r²SCAN run on Ni2Al3 (space group P-3m1), Bi migration by the vacancy mechanism, starting from Bi on Ni's site and a vacancy of Ni, whose lowest pair has Bi moved to Al's site finished: Bi magnetic moment at the saddle point = 0 μ_B, V_rel (saddle point) = 19.0 Å3, closest Bi-Ni contact in the saddle-point configuration = 2.47 Å, closest Bi-Al contact in the saddle-point configuration = 2.72 Å